DFT results

crystal  symmetry  case  functional  remark  result
amorphous gallium zinc oxide with an atomic Ga:Zn ratio of 5:1  -  Ga atom (bonded to 5 O; to 4 O without the defect; 3.58 Å from the defect) at an O vacancy (charge +2; the missing O was bonded to 3 Ga; nearest metals Ga at 2.0 Å, Ga at 2.1 Å, Ga at 2.7 Å, Ga at 2.9 Å and Ga at 3.3 Å)  r2SCAN  such values missed their lab check; a learned potential made the glass; includes a lasting rearrangement of the glass  quadrupole interaction constant C_Q of the ⁷¹Ga nucleus -13.0 MHz; EFG asymmetry parameter η 0.52
hafnon (hafnium(IV) silicate)  -  Ti incorporated on the Hf sublattice, charge -1, spin 1/2, about D2d symmetry, nucleus: Si with 4 O at 1.61 to 1.63 Å, 2.97 Å from the atom with the most spin, mean of 2 alike  HSE06  -  integrated spin magnetization in the atom's Voronoi volume 0.000 electrons
monoclinic gallium sesquioxide  -  Zn incorporated on the Ga sublattice next to Al incorporated on the Ga sublattice, charge +1, spin 1, on the Ga site with 4 O at a mean 1.84 Å and the Ga site with 6 O at a mean 2.00 Å, about C1 symmetry, nucleus: Ga with 4 O at 1.81 to 1.91 Å, 4.82 Å from the atom with the most spin  HSE06  -  ⁶⁹Ga quadrupolar coupling constant CQ 30.6 MHz; EFG asymmetry parameter η 0.70; integrated spin magnetization in the atom's Voronoi volume -0.006 electrons; atomic s spin population ρs (PAW sphere) -0.004 electrons; p-orbital spin population in the atom's PAW sphere -0.008 electrons; d contribution to the site's PAW-sphere spin magnetisation 0.003 electrons
wurtzite gallium mononitride  -  Si incorporated on the Ga sublattice next to Cd incorporated on the Ga sublattice, charge +1, spin 1/2, about C1 symmetry, nucleus: Ga with 4 N at 1.92 to 1.99 Å, 1.95 Å from the atom with the most spin  r2SCAN on HSE06 geometries  -  ⁶⁹Ga quadrupolar coupling constant CQ -14.4 MHz; integrated spin magnetization in the atom's Voronoi volume -0.004 electrons
fluorine-terminated m-HfO2(-111) with a F surface density of 18.3 nm⁻²  -  reaction HfCl3* + F* + SiCl4(g) → HfCl4* + SiFCl3(g) at a top Hf atom (originally bonded to 6 F; already out on the surface, 6.3 Å from its lattice site), after surface restructuring, in a cell of 1.31 nm²  ωB97M-V//r2SCAN+rVV10  not checked against measurements; a state may be metastable; includes a rearrangement of the surface; the surface has many rebuilt forms, and lower ones may exist; the surface is metastable, as it has a lower form  reaction energy for uptake of the ligand -0.01 eV
amorphous In-Ga-Zn-O (In:Ga:Zn = 2:1:3)  -  O atom (neighbours Zn at 1.94 Å (which has 4 O), In at 2.14 Å (5 O), In at 2.18 Å (6 O), In at 2.32 Å (4 O); 3.45 Å from the defect) at an O vacancy holding one H (charge -1; as H on metal; the missing O was bonded to 2 In and 2 Zn; nearest metals Zn at 1.5 Å, In at 1.7 Å, Zn at 2.1 Å, In at 2.5 Å and In at 3.5 Å)  HSE06 on r2SCAN geometries  such values missed their lab check; a learned potential made the glass; it may ionize in a larger cell; metals trap two of the electrons, and in HSE06 such forms are almost never as stable as charge +1; the sign means little, as η is near 1  nuclear quadrupole coupling constant C_Q of ¹⁷O 1.51 MHz; EFG asymmetry parameter η 0.87
the gas-phase ligand exchange BBr3 + Al(N(CH3)2)3 → BBr2N(CH3)2 + Al(N(CH3)2)2Br  -  -  ωB97X-D3(BJ)  -  newly formed B–N bond distance in product 1 1.39 angstrom; MBO(B–N) for the new bond in the first product 1.54; charge on B in the first product from Hirshfeld population analysis 0.12 e; Al-Br bond length in the second product (bond formed by the reaction) 2.26 angstrom; Mayer bond order of the new Al-Br bond in the second product 1.12; Hirshfeld charge of the aluminum atom in the second product 0.54 e
complexation reaction [Zn(C2H3O2)2(H2O)4] + C2H3O2⁻ → [Zn(C2H3O2)3(H2O)3]⁻ + H2O in water  -  ligand, in any protonation state: acetate  r2SCAN-D4/SMD//B3LYP-D4 with 12 explicit outer waters  the same calculation in ωB97M-V/SMD missed its lab check; the method's mean absolute error on like measurements is 2.9 log units  log10 of the stability constant at 25 °C -0.5
wurtzite AlN  P63mc  W on Al's site, net spin 2 μB at charge +1 and 3 μB at charge 0  DD-r2SCAN  the spin is unsure; the carrier changes its orbital on the way; such barriers missed their lab check, and real ones can be far lower  Marcus electron-capture barrier, q = +1 0.29 eV
clean wz-ZnO(10-10) surface  -  S atom (bonded to H and C, and to Zn of the surface) of intact adsorbed EtSH, 0.75 nm⁻² coverage  HSE06 ΔSCF on r2SCAN+rVV10 geometries  not checked against measurements; at best metastable, as a reacted form is lower  S 2p3/2 core-level shift relative to S bonded to H and C in gas-phase ethanethiol 0.45 eV
bare In0.5Ga0.5As(110) surface  -  S atom (bonded to H and C, and to Ga of the surface) of intact adsorbed EtSH, 0.69 nm⁻² coverage  PBEsol ΔSCF on r2SCAN+rVV10 geometries  its lab check passed, but had no case like this; the alloy is an ordered stand-in  binding energy Eb of the sulfur 2p3/2 level with respect to the vacuum level of the surface without adsorbates (calibrated to one measured line) 168.41 eV
Cr at the Σ7 [-111] symmetric tilt boundary with a (321) boundary plane in bcc Mo  -  solute coverage of one atom per 0.93 nm²  PBEsol  only its sign in r2SCAN was checked against measurements  Rice-Wang change in cleavage work per impurity atom (negative when embrittling), impurity at its minimum-energy site on either cleaved surface 0.66 eV
Si4O5N2 layer on the (001) surface of silicon  -  Si atom (bonded to 1 H at 1.50 Å, 1 O at 1.64 Å and 2 Si at 2.36 to 2.39 Å; 3.1 Å from the defect's centre; 1.0 Å into the Si from the interface) at a regular Si-Si bond with added 2 H (charge 0; 1.0 Å into the Si from the interface) in a stack  r2SCAN ΔSCF on HSE06 geometries  atoms' shifts narrowly missed their lab check; one small model of the interface; a bond of the stack has broken; the frozen core made Si's shifts 12% too large in test molecules  Si 2p binding energy minus its mean over interior atoms of the silicon without the defect 1.17 eV
HfO2  Pca21  Ti on Hf's site next to interstitial H, charge -2, spin 1/2, about C1 symmetry, nucleus: Hf with 7 O at 2.02 to 2.30 Å, 3.72 Å from the atom with the most spin  DD-PBE0 on HSE06 geometries  the electron may be partly the host's own  integrated spin magnetization in the atom's Voronoi volume 0.002 electrons
monoclinic zirconium(IV) oxide  P21/c, No. 14  La incorporated on the Zr sublattice next to C incorporated on the O sublattice, charge 0, spin 1/2, on the O site with 4 Zr at a mean 2.21 Å, about C1 symmetry, nucleus: O with 4 Zr at 2.13 to 2.39 Å, 2.63 Å from the atom with the most spin  HSE06  -  p-orbital spin population in the atom's PAW sphere 0.017 electrons
the gas-phase abstraction Mo((CH3)3CN)2Cl2 + H → Mo(CH3C(CH2)(CH3)N)((CH3)3CN)Cl2 + H2  -  -  ωB97X-D3(BJ)  -  length of the reacting C–H bond in the first reactant 1.10 angstrom; Mayer bond order of the first reactant's reacting carbon–hydrogen bond 0.97; Hirshfeld atomic charge on molybdenum in reactant 1 0.70 e; reaction-centre C charge in the first reactant by Hirshfeld partitioning -0.11 e